1. amorphous InGaZnO4 with a low mass density of 4.75 g cm⁻³, Ga atom (bonded to 4 O at 1.80 to 1.88 Å), defect-free, quenched sample 3: r2SCAN (remark: such values missed their lab check; a learned potential made the glass) nuclear quadrupole coupling constant C_Q of ⁷¹Ga -11.8 MHz, η_Q 0.15
2. a-InGaZnO (In:Ga:Zn = 3:1:1), Ga atom (bonded to 4 O; 3.50 Å from the defect) at an O vacancy holding one H (charge +1; as H on metal; the missing O was bonded to 3 In and 1 Ga; nearest metals Ga at 2.0 Å, In at 2.3 Å, In at 2.4 Å, In at 2.5 Å and In at 2.9 Å): r2SCAN (remark: such values missed their lab check; a learned potential made the glass) nuclear quadrupole coupling constant C_Q of ⁷¹Ga 33.4 MHz, η_Q 0.45
3. a-InGaZnO (In:Ga:Zn = 4:1:1), Ga atom (bonded to 4 O; to 5 O without the defect; 2.87 Å from the defect) at an O vacancy holding one H (charge +1; as H on metal; the missing O was bonded to 2 In and 1 Ga; nearest metals In at 2.0 Å, In at 2.2 Å, Ga at 2.9 Å, In at 3.3 Å and In at 3.9 Å): r2SCAN (remark: such values missed their lab check; a learned potential made the glass; includes a lasting rearrangement of the glass) nuclear quadrupole coupling constant C_Q of ⁷¹Ga -25.0 MHz, η_Q 0.86
4. amorphous-phase Ga2O3, Ga atom (bonded to 4 O at 1.80 to 1.89 Å) (the lower in coupling of 2 such), defect-free, quenched sample 3: r2SCAN with semicore states (remark: such values missed their lab check; a learned potential made the glass) nuclear quadrupole coupling constant C_Q of ⁷¹Ga -20.6 MHz
5. amorphous Ga-Zn-O with Ga:Zn = 5:1, Ga atom (bonded to 5 O; 2.40 Å from the defect) at interstitial H (charge -1; as a hydroxyl; nearest metals Zn at 2.4 Å, Ga at 2.4 Å, Ga at 2.9 Å, Ga at 3.1 Å and Ga at 3.6 Å): r2SCAN (remark: such values missed their lab check; a learned potential made the glass; metals trap two of the electrons, and in HSE06 such forms are almost never as stable as charge +1; includes a lasting rearrangement of the glass) nuclear quadrupole coupling constant C_Q of ⁷¹Ga -10.1 MHz, η_Q 0.57
6. a-InGaZnO (In:Ga:Zn = 1:4:1), Ga atom (bonded to 4 O; 3.21 Å from the defect) at interstitial H (charge +1; as a hydroxyl; nearest metals Ga at 2.5 Å, In at 2.7 Å, Ga at 2.8 Å, In at 3.1 Å and Ga at 3.2 Å): LAK on r2SCAN geometries (remark: such values missed their lab check; a learned potential made the glass; the sign means little, as η is near 1) nuclear quadrupole coupling constant C_Q of ⁷¹Ga -14.2 MHz
7. amorphous Ga-Zn oxide (Ga:Zn = 1:2), Ga atom (bonded to 4 O; 3.11 Å from the defect) at an O vacancy (charge +2; the missing O was bonded to 4 Zn; nearest metals Zn at 2.2 Å, Zn at 2.6 Å, Zn at 3.0 Å, Ga at 3.1 Å and Zn at 3.2 Å): LAK on r2SCAN geometries (remark: such values missed their lab check; a learned potential made the glass) nuclear quadrupole coupling constant C_Q of ⁷¹Ga 18.4 MHz
8. a-InGaZnO (In:Ga:Zn = 1:2:1), Ga atom (neighbours O at 1.82, 1.82, 1.85 and 1.90 Å; nearest metal Zn at 2.70 Å; 3.07 Å from the defect) at interstitial H (charge +1; as a hydroxyl; nearest metals Zn at 2.4 Å, Zn at 2.5 Å, Zn at 2.7 Å, Ga at 3.1 Å and Ga at 3.1 Å): HSE06 on r2SCAN geometries (remark: such values missed their lab check; a learned potential made the glass) nuclear quadrupole coupling constant C_Q of ⁷¹Ga -19.7 MHz, η_Q 0.24
9. amorphous In-Ga-Zn oxide (In:Ga:Zn = 2:1:1), Ga atom (bonded to 4 O at 1.79 to 1.92 Å), defect-free, quenched sample 2: LAK on r2SCAN geometries (remark: such values missed their lab check; a learned potential made the glass) nuclear quadrupole coupling constant C_Q of ⁷¹Ga 19.5 MHz
10. amorphous In-Ga-Zn oxide (In:Ga:Zn = 2:1:2), Ga atom (bonded to 5 O; to 4 O without the defect; 2.48 Å from the defect) at interstitial H (charge -1; as a hydroxyl; nearest metals Ga at 2.5 Å, Ga at 2.6 Å, Zn at 2.7 Å, Zn at 2.7 Å and Zn at 3.0 Å): r2SCAN (remark: such values missed their lab check; a learned potential made the glass; it may ionize in a larger cell; metals trap two of the electrons, and in HSE06 such forms are almost never as stable as charge +1; includes a lasting rearrangement of the glass) nuclear quadrupole coupling constant C_Q of ⁷¹Ga 16.6 MHz, η_Q 0.79
11. a-InGaZnO (In:Ga:Zn = 3:2:1), Ga atom (bonded to 5 O and 1 H; to 6 O without the defect; 1.98 Å from the defect) at an O vacancy holding one H (charge -1; as H on metal; the missing O was bonded to 3 In and 1 Ga; nearest metals Ga at 2.0 Å, In at 2.3 Å, In at 2.3 Å, In at 2.8 Å and Zn at 3.5 Å): LAK on r2SCAN geometries (remark: such values missed their lab check; a learned potential made the glass; it may ionize in a larger cell; metals trap two of the electrons, and in HSE06 such forms are almost never as stable as charge +1; includes a lasting rearrangement of the glass; the sign means little, as η is near 1) nuclear quadrupole coupling constant C_Q of ⁷¹Ga -11.9 MHz
12. amorphous Ga-Zn-O with Ga:Zn = 2:1, Ga atom (bonded to 4 O; 3.72 Å from the defect) at an O vacancy (charge 0; the missing O was bonded to 1 Ga and 2 Zn; nearest metals Zn at 1.3 Å, Ga at 1.8 Å, Zn at 2.8 Å, Ga at 3.0 Å and Zn at 3.1 Å): HSE06 on r2SCAN geometries (remark: such values missed their lab check; a learned potential made the glass; includes a lasting rearrangement of the glass) nuclear quadrupole coupling constant C_Q of ⁷¹Ga 22.0 MHz
13. a-InGaZnO (In:Ga:Zn = 1:3:6), Ga atom (bonded to 4 O; 3.18 Å from the defect) at interstitial H (charge -1; as H on metal; nearest metals Zn at 1.7 Å, In at 1.9 Å, Zn at 2.8 Å, Zn at 2.9 Å and Zn at 3.2 Å): r2SCAN (remark: such values missed their lab check; a learned potential made the glass; usually not the lowest form at this charge) nuclear quadrupole coupling constant C_Q of ⁷¹Ga -9.0 MHz, η_Q 0.83
14. amorphous In-Ga-O with In:Ga = 1:5, Ga atom (bonded to 4 O; 2.55 Å from the defect) at interstitial H (charge +1; as a hydroxyl; nearest metals Ga at 2.3 Å, Ga at 2.4 Å, Ga at 2.5 Å, In at 3.1 Å and In at 3.2 Å): LAK on r2SCAN geometries (remark: such values missed their lab check; a learned potential made the glass) nuclear quadrupole coupling constant C_Q of ⁷¹Ga -13.8 MHz
15. amorphous In-Ga-O with In:Ga = 1:1, Ga atom (bonded to 5 O; 2.70 Å from the defect) at interstitial H (charge -1; as a hydroxyl; nearest metals Ga at 2.4 Å, Ga at 2.5 Å, In at 2.7 Å, In at 2.7 Å and Ga at 2.7 Å): HSE06 on r2SCAN geometries (remark: such values missed their lab check; a learned potential made the glass; metals trap two of the electrons, and in HSE06 such forms are almost never as stable as charge +1; includes a lasting rearrangement of the glass) nuclear quadrupole coupling constant C_Q of ⁷¹Ga -15.4 MHz
16. a-InGaZnO (In:Ga:Zn = 2:2:1), Ga atom (bonded to 4 O at 1.87 to 1.90 Å), defect-free, quenched sample 2: LAK on r2SCAN geometries (remark: such values missed their lab check; a learned potential made the glass) nuclear quadrupole coupling constant C_Q of ⁷¹Ga -16.7 MHz
17. amorphous In-Ga-Zn oxide (In:Ga:Zn = 2:3:1), Ga atom (bonded to 4 O at 1.80 to 1.90 Å) (the lower in coupling of 2 such), defect-free, quenched sample 1: r2SCAN with semicore states (remark: such values missed their lab check; a learned potential made the glass) nuclear quadrupole coupling constant C_Q of ⁷¹Ga -21.2 MHz
18. amorphous In-Ga-Zn oxide (In:Ga:Zn = 1:3:2), Ga atom (bonded to 4 O at 1.81 to 1.93 Å), defect-free, quenched sample 2: r2SCAN with semicore states (remark: such values missed their lab check; a learned potential made the glass) nuclear quadrupole coupling constant C_Q of ⁷¹Ga 20.8 MHz
19. a-InGaZnO (In:Ga:Zn = 1:1:2), Ga atom (bonded to 5 O; 3.65 Å from the defect) at interstitial H (charge -1; as H on metal; nearest metals Zn at 1.7 Å, In at 1.9 Å, Zn at 2.3 Å, Zn at 2.9 Å and Ga at 3.1 Å): LAK on r2SCAN geometries (remark: such values missed their lab check; a learned potential made the glass; usually not the lowest form at this charge; includes a lasting rearrangement of the glass) nuclear quadrupole coupling constant C_Q of ⁷¹Ga 26.9 MHz
20. a-InGaZnO (In:Ga:Zn = 5:1:6), Ga atom (bonded to 4 O; 2.41 Å from the defect) at interstitial H (charge -1; as H on metal; nearest metals Ga at 1.6 Å, Ga at 2.4 Å, Zn at 2.4 Å, Zn at 2.9 Å and In at 3.2 Å): HSE06 on r2SCAN geometries (remark: such values missed their lab check; a learned potential made the glass; usually not the lowest form at this charge) nuclear quadrupole coupling constant C_Q of ⁷¹Ga -18.8 MHz